Computed values

DD-RSH-CAM predicts that Ti on Ge's site in diamond-cubic Ge (Fd-3m) has a displacement of the Ti atom from the lattice site (charge 0) of 0.23 Å and a displacement of the Ti atom from the lattice site (charge -1) of 0.21 Å.